Crystal & Symmetry & Case & Functional & Remark & Defect formation energy [eV] \\
\hline
In$_{2}$Ga$_{2}$P$_{3}$As & Pm & neutral Ga antisite on the P site (site 3 of 6), 32-atom simulation cell, with respect to the elemental phases & HSE06 & doubtful: it includes the strain energy of another functional's geometry & 2.62 \\